Task: estimate the harmonic transition-state theory on optB88-vdW//rev-vdW-DF2 result for dissociation of adsorbed HF into F* and H* on Ru(0001) at a F precoverage of 9.8 nm⁻² (1.02 nm² cell) (remark: the same calculation in rev-vdW-DF2 missed its lab check on clean surfaces' barriers; the barrier may be too high, as the path starts above the reactants' lowest state; the layer rearranges into a higher form than its reference, and a lower one may exist).
Answer: log10 of the reverse reaction rate per site in s⁻¹ at unit coverages and 300 °C 3.3 and log10(reaction probability per collision from the gas) at 300 °C, site blocking by the layer ignored -9.2

Task: estimate the harmonic transition-state theory on RPBE//rev-vdW-DF2 result for the reaction cyclo[CCHCHCHCH]* → CHCHCHCHC* on Ni/Si-terminated NiSi(010) (axes b < a < c) (remark: the surface itself rearranges).
Answer: common logarithm of the rate constant of the back reaction in s⁻¹ at 300 °C -2.2

Task: estimate the harmonic transition-state theory on RPBE//rev-vdW-DF2 result for the dissociation of SiCl3N(C(CH3)(NCH3))(CH3)* into SiCl2N(C(CH3)(NCH3))(CH3)* and Cl* on Ni-terminated δ-Ni2Si(100) (cell axes b < a < c) (remark: DFT didn't follow the whole path).
Answer: log10 of the reverse reaction rate per site in s⁻¹ at unit coverages and 300 °C -5.8 and log10 of the probability of reaction per surface impingement from the gas at 300 °C -16.3

Task: estimate the harmonic transition-state theory on RPBE//rev-vdW-DF2 result for SiH3I* → SiH3* + I* on Si/Ti-terminated Ti5Si3(0001) (remark: its magnetic state may differ from rev-vdW-DF2's; the program warned about an electronic state; it probably has a faster way to split).
Answer: log10 of the reverse reaction rate per site in s⁻¹ at unit coverages and 300 °C -3.2 and log10 of the probability of reaction per surface impingement from the gas at 300 °C 0.0

Q: What does harmonic transition-state theory on r2SCAN+rVV10//rev-vdW-DF2 give for CCCHCHCCO* → CCHCHCC* + CO* on Mo(111) (remark: the same calculation in rev-vdW-DF2 missed its lab check on barriers; the saddle has no imaginary mode on a rigid slab; a lower minimum than the products' lies just after the saddle)?
A: The log10 of the reverse reaction rate per site in s⁻¹ at unit coverages and 300 °C is 11.1.

Task: estimate the harmonic transition-state theory on r2SCAN+rVV10//rev-vdW-DF2 result for the reaction HI* + O* → OH* + I* on Al-terminated γ-TiAl(110) (remark: the same calculation in rev-vdW-DF2 missed its lab check on barriers; a lower minimum than the products' lies just after the saddle; the slab's lower magnetic state isn't used).
Answer: log10 of the reverse reaction rate per site in s⁻¹ at unit coverages and 300 °C 8.8

Q: What does harmonic transition-state theory on r2SCAN+rVV10//rev-vdW-DF2 give for the reaction SiH3SiH2* → SiH3* + SiH2* on Si/Ti-terminated C54-TiSi2(131) (axes a < b < c) (remark: the same calculation in rev-vdW-DF2 missed its lab check on barriers)?
A: The log10 of the reverse reaction rate per site in s⁻¹ at unit coverages and 300 °C is 4.4.

Task: estimate the harmonic transition-state theory on r2SCAN+rVV10//rev-vdW-DF2 result for the AlH2 + CoCl2 → AlH2Cl + CoCl reaction with all species adsorbed on Al/Co-terminated CoAl(110) (remark: the same calculation in rev-vdW-DF2 missed its lab check on barriers; the energy of spin polarization is rev-vdW-DF2's; the program warned about an electronic state; may be too high, as its change with spin is borrowed; the saddle is only one stage's, and another may be higher; DFT didn't follow the whole path; the slab's lower magnetic state isn't used).
Answer: log10 of the reverse reaction rate per site in s⁻¹ at unit coverages and 300 °C 0.5

Task: estimate the harmonic transition-state theory on optB88-vdW//rev-vdW-DF2 result for the reaction NH* + O* → OH* + N* on Si-terminated MnP-type RhSi(011) (axes b < a < c) (remark: the same calculation in rev-vdW-DF2 missed its lab check on barriers).
Answer: log10 of the reverse reaction rate per site in s⁻¹ at unit coverages and 300 °C 8.5

Task: estimate the harmonic transition-state theory on optB88-vdW//rev-vdW-DF2 result for the reaction Mo(NH)Br* → Mo(NH)* + Br* on Mo/N-terminated β-Mo2N(001) (remark: the same calculation in rev-vdW-DF2 missed its lab check on barriers; the program warned about an electronic state; the saddle has no imaginary mode on a rigid slab).
Answer: log10 of the reverse reaction rate per site in s⁻¹ at unit coverages and 300 °C 11.3

Q: What does harmonic transition-state theory on RPBE//rev-vdW-DF2 give for iodine transfer from adsorbed SiIOH to the Si-terminated (10-11) surface of hexagonal MoSi2 to form adsorbed SiOH (remark: the surface itself rearranges; the saddle has no imaginary mode on a rigid slab; the barrier may be too low, as DFT didn't follow the whole path)?
A: The log10 of the reverse reaction rate per site in s⁻¹ at unit coverages and 300 °C is 6.3.

Task: estimate the harmonic transition-state theory on rev-vdW-DF2 result for Ti(HI)NI2* formation from Ti(NH)I3* on N/Ti-terminated TiN(100) (remark: this method missed its lab check on barriers; a bond is so stretched that an adsorbate may be little more than its pieces).
Answer: common logarithm of the rate constant of the back reaction in s⁻¹ at 300 °C 10.6

Q: What does harmonic transition-state theory on RPBE//rev-vdW-DF2 give for the decomposition of adsorbed SiIN(C(CH3)(NCH3))(CH3) to adsorbed Me-amd and SiI on Si-terminated IrSi(011) (lattice parameters b < a < c) (Me-amd: N,N'-dimethylacetamidinate) (remark: an adsorbate has partly split)?
A: The log10 of the reverse reaction rate per site in s⁻¹ at unit coverages and 300 °C is 7.6.

Q: What does harmonic transition-state theory on rev-vdW-DF2 give for the conversion of adsorbed Ta(CH3)3Cl2 and adsorbed AlCl2 into adsorbed Ta(CH3)3Cl and adsorbed AlCl3 on Al-terminated Al3Ta(110) (remark: this method missed its lab check on barriers; the barrier may be too low, as DFT didn't follow the whole path; no saddle, as the path falls straight to the products)?
A: The log10 of the reverse reaction rate per site in s⁻¹ at unit coverages and 300 °C is -9.4.

Task: estimate the harmonic transition-state theory on rev-vdW-DF2 result for PO* → O* + P* on the Si-terminated PtSi(011) surface (b < a < c setting) (remark: this method missed its lab check on barriers; the surface itself rearranges).
Answer: log10 of the reverse reaction rate per site in s⁻¹ at unit coverages and 300 °C 9.8

Task: estimate the harmonic transition-state theory on r2SCAN+rVV10//rev-vdW-DF2 result for the reaction CCHCHCHC* → CHCHCHC* + C* on Rh(111) precovered with 4.0 N per nm² (1.01 nm² cell) (remark: the same calculation in rev-vdW-DF2 missed its lab check on clean surfaces' barriers; the layer rearranges into a higher form than its reference, and a lower one may exist; the slab's lower magnetic state isn't used).
Answer: log10 of the reverse reaction rate per site in s⁻¹ at unit coverages and 300 °C 4.9

Q: What does harmonic transition-state theory on RPBE//rev-vdW-DF2 give for the reaction Ru(C2H5)Cl3* → Ru(C2H4)Cl3* + H* on Al-terminated RuAl(100) (remark: the program warned about an electronic state)?
A: The log10 of the reverse reaction rate per site in s⁻¹ at unit coverages and 300 °C is -1.9.

Q: What does harmonic transition-state theory on rev-vdW-DF2 give for BO* → B* + O* on Si-terminated TaSi2(10-12) (remark: this method missed its lab check on barriers; the surface itself rearranges)?
A: The log10 of the reverse reaction rate per site in s⁻¹ at unit coverages and 300 °C is 1.1.

Task: estimate the harmonic transition-state theory on rev-vdW-DF2 result for SiH3SiH2_ads → SiH3_ads + SiH2_ads on ScSi(010) (Sc/Si-term., c < a < b) (remark: this method missed its lab check on barriers; the program warned about an electronic state).
Answer: log10 of the reverse reaction rate per site in s⁻¹ at unit coverages and 300 °C 5.7

Task: estimate the harmonic transition-state theory on RPBE//rev-vdW-DF2 result for *SiF3N(CH3)2 → *SiF2N(CH3)2 + *F on Mo3Si(110) (Si-terminated) (remark: the barrier may be too low, as DFT didn't follow the whole path; DFT didn't follow the whole path).
Answer: log10 of the reverse reaction rate per site in s⁻¹ at unit coverages and 300 °C -0.6 and log10 of the probability of reaction per surface impingement from the gas at 300 °C -17.0

Q: What does harmonic transition-state theory on RPBE//rev-vdW-DF2 give for *Al(CH3)2ClI → *Al(CH3)2I + *Cl on Al3Ti(110) (Al-terminated) (remark: an adsorbate has partly split; a lower path, on which other bonds change too, may exist)?
A: The log10 of the reverse reaction rate per site in s⁻¹ at unit coverages and 300 °C is 8.3.

Task: estimate the harmonic transition-state theory on RPBE//rev-vdW-DF2 result for the reaction Ta(HI)(NH)I4* → Ta(NH)I4* + HI* on N-terminated ε-TaN(10-11) (remark: a reactant or product has no intact minimum; further bonds break past the saddle).
Answer: log10 of the reverse reaction rate per site in s⁻¹ at unit coverages and 300 °C -12.8

Q: What does harmonic transition-state theory on RPBE//rev-vdW-DF2 give for the reaction Ir(MeCp)(cod)* → Ir(cyclo[CCH2CH2CHCHCH2CH2CH])(MeCp)* + H* on Ir(111) (cod: 1,5-cyclooctadiene) (remark: no saddle was found on the path)?
A: The log10 of the reverse reaction rate per site in s⁻¹ at unit coverages and 300 °C is -9.9 and the log10 of the probability of reaction per surface impingement from the gas at 300 °C is -22.4.

Q: What does harmonic transition-state theory on rev-vdW-DF2 give for the reaction Al(hfac)I2* → AlI2* + hfac* on Al-terminated θ-CuAl2(001) (hfac: hexafluoroacetylacetonate) (remark: this method missed its lab check on barriers; the surface itself rearranges)?
A: The log10 of the reverse reaction rate per site in s⁻¹ at unit coverages and 300 °C is 5.2.

Q: What does harmonic transition-state theory on RPBE//rev-vdW-DF2 give for decomposition of adsorbed CCHCHCHCC to adsorbed CCHCHCHC and adsorbed atomic carbon on Al/Sc-terminated Al3Sc(111) (remark: an adsorbed atom has sunk below the surface)?
A: The log10 of the reverse reaction rate per site in s⁻¹ at unit coverages and 300 °C is 3.1.